Computed values

HSE06 gives a V_N-Sc_Ga pair in wurtzite gallium mononitride (charge +2, spin 1/2, about Cs symmetry, nucleus: Ga with 3 N at 1.88 to 1.90 Å, 3.34 Å from the atom with the most spin, mean of 2 alike) a nuclear quadrupole coupling constant (NQCC) of gallium-69 of 83.6 MHz, a η of 0.09, a Voronoi spin population of the atom of 0.162 electrons, a s-orbital spin population in the atom's PAW sphere of 0.002 electrons, a l = 1 component of the spin population in the atom's PAW sphere of 0.037 electrons and a Nd↑ − Nd↓ in the atom's PAW sphere of 0.009 electrons.